DFT (r2SCAN) predicts that trigonal strontium magnesium chromium hydride (SrMg2CrH8) [P-3m1] has an electric field gradient (EFG) Vzz at strontium nuclei of -2.33 ×10²¹ V/m², an asymmetry parameter η of the Sr EFG tensor of 0.00, an absolute value of eQV_zz/h at the strontium nucleus of 17.2 MHz, a max. NQR freq. (Sr) of 2.86 MHz, an electric field gradient (EFG) Vzz at magnesium nuclei of -0.90 ×10²¹ V/m² and an asymmetry parameter η of the Mg EFG tensor of 0.00.
DFT (r2SCAN) predicts that triclinic Cs2MoAs2O9 [P-1] has an electric field gradient (EFG) Vzz at molybdenum nuclei of 8.60 ×10²¹ V/m², an asymmetry parameter η of the Mo EFG tensor of 0.90, an absolute value of eQV_zz/h at the molybdenum nucleus of 4.58 MHz and a max. NQR freq. (Mo) of 1.23 MHz.